Computed values

At the RPBE level, tetragonal Mn2 Pd3(105) (space group I4/mmm) (remark: on (105), with the saddle 1.23 eV below the gas) shows a barrier to splitting gaseous O2 in RPBE of 0.00 eV.
At the RPBE level, the (0001) surface of Ca3Cu2Pb2As4 (space group P-3m1) (remark: on (0001), nearest to Pb) shows a barrier to splitting gaseous O2 in RPBE of 0.65 eV.
At the RPBE level, monoclinic Ge2 Pt5(100) (space group C2/c) (remark: on (100), next to Ge and Pt) shows a barrier to splitting gaseous O2 in RPBE of 0.60 eV, an energy of O2's fragments side by side in RPBE of -1.39 eV and a transition-state energy for splitting O2 in RPBE of 0.59 eV.
At the RPBE level, the (0001) surface of NaCu4S4 (space group P-3m1) (remark: on the CuS side of (0001), next to Cu and S) shows a barrier to splitting gaseous O2 in RPBE of 1.44 eV and a transition-state energy for splitting O2 in RPBE of 1.386 eV.